When the Ti2Ga2O7 (110) surface in C2/c, no. 15 is calculated with DFT-r2SCAN (remark: perhaps lowered by a distortion), the surface formation energy is 0.96 J/m².